Computed values

## CaPtAl9 (space group P63/mmc)
DFT-r2SCAN results
L*: 86
CIELAB red-green coordinate a*: 0.00
CIELAB b* (+ yellow, − blue): -2
metric chroma C*ab: 2

## Hf2ON2 (space group C2/c)
DFT-r2SCAN results
E_f: -2.40 eV/atom

## Ba2Ge3 (space group Cmcm)
DFT-r2SCAN results
interband imaginary permittivity ε″ at 3 eV: 13
interband imaginary permittivity ε″ at 5 eV: 6.6

## Ag2BiF6 (space group C2/m)
DFT-r2SCAN results
dE_g/dP: 19.7 meV/GPa
calculated dE_g/d ln V: -1.15 eV
calculated rate of change of the minimum vertical gap with the natural logarithm of volume: -1.15 eV
logarithmic derivative of the magnetic moment with respect to volume: 0.05
modulus of hydrostatic compression: 58.3 GPa